Simulation summary

At the r2SCAN level, Ni2In9 (space group #10) shows a real part of the dielectric function at 633 nm of -21 and an imaginary permittivity ε″ at 633 nm of 25. At the r2SCAN level, ScAgZnIn (space group #216) shows a real part of the dielectric function at 633 nm of -9.1 and an imaginary permittivity ε″ at 633 nm of 24. According to r2SCAN, HfPdGa2 (space group #63) has a real part of the dielectric function at 633 nm of 2.1 and an imaginary permittivity ε″ at 633 nm of 23. According to r2SCAN, Ca5Au4Bi (space group #123) has a real part of the dielectric function at 633 nm of -6.3 and an imaginary permittivity ε″ at 633 nm of 7.0. At the r2SCAN level, Ca3Pd4Al4 (space group #71) shows a real part of the dielectric function at 633 nm of -8.2 and an imaginary permittivity ε″ at 633 nm of 13. According to r2SCAN, Zr4TaRu5 (space group #123) has a real part of the dielectric function at 633 nm of 7.4 and an imaginary permittivity ε″ at 633 nm of 22. According to r2SCAN, Hf2TaGe6 (space group #21) has a real part of the dielectric function at 633 nm of 4.5 and an imaginary permittivity ε″ at 633 nm of 31. At the r2SCAN level, Lu5Ge3 (space group #193) shows a real part of the dielectric function at 633 nm of 9.9 and an imaginary permittivity ε″ at 633 nm of 21. According to r2SCAN, Y3Ni7Ge4 (space group #12) has a real part of the dielectric function at 633 nm of -2.0 and an imaginary permittivity ε″ at 633 nm of 18. At the r2SCAN level, Mg2Ga3 (space group #127) shows a real part of the dielectric function at 633 nm of -15 and an imaginary permittivity ε″ at 633 nm of 30. According to r2SCAN, TiTaPd (space group #129) has a real part of the dielectric function at 633 nm of 7.1 and an imaginary permittivity ε″ at 633 nm of 33. At the r2SCAN+rVV10 level, Ba2AlS4 (space group #11) shows a real part of the dielectric function at 633 nm of 2.5 and an imaginary permittivity ε″ at 633 nm of 0.37. At the r2SCAN level, SrZn2GaSi (space group I4mm) shows a real part of the dielectric function at 633 nm of 6.1 and an imaginary permittivity ε″ at 633 nm of 20. According to r2SCAN, Ba2RhPtSn4 (space group #38) has a real part of the dielectric function at 633 nm of 2.7 and an imaginary permittivity ε″ at 633 nm of 11. According to r2SCAN, Ag2Au4Zn5 (space group #12) has a real part of the dielectric function at 633 nm of -23 and an imaginary permittivity ε″ at 633 nm of 12. According to r2SCAN, Pd3Zn (space group #139) has a real part of the dielectric function at 633 nm of -11 and an imaginary permittivity ε″ at 633 nm of 20. According to r2SCAN, LaMg2Rh2 (space group #127) has a real part of the dielectric function at 633 nm of 7.6 and an imaginary permittivity ε″ at 633 nm of 22. At the r2SCAN+rVV10 level, CaBi2 (space group #141) shows a real part of the dielectric function at 633 nm of -7.6 and an imaginary permittivity ε″ at 633 nm of 22. At the r2SCAN level, Mg2Pt2Al3 (space group #12) shows a real part of the dielectric function at 633 nm of -1.8 and an imaginary permittivity ε″ at 633 nm of 20. At the r2SCAN level, B27 FeB shows a real part of the dielectric function at 633 nm of -0.07 and an imaginary permittivity ε″ at 633 nm of 23. According to r2SCAN+rVV10, K6PtAs2 (space group #166) has a real part of the dielectric function at 633 nm of 7.2 and an imaginary permittivity ε″ at 633 nm of 3.6. At the r2SCAN level, RhAl8 (space group #139) shows a real part of the dielectric function at 633 nm of -24 and an imaginary permittivity ε″ at 633 nm of 30. According to r2SCAN, Pr4C2Cl5 (space group Immm) has a real part of the dielectric function at 633 nm of 9.2 and an imaginary permittivity ε″ at 633 nm of 4.6. At the r2SCAN level, Sr2MgIr3Sb4 (space group #115) shows a real part of the dielectric function at 633 nm of -2.2 and an imaginary permittivity ε″ at 633 nm of 8.2.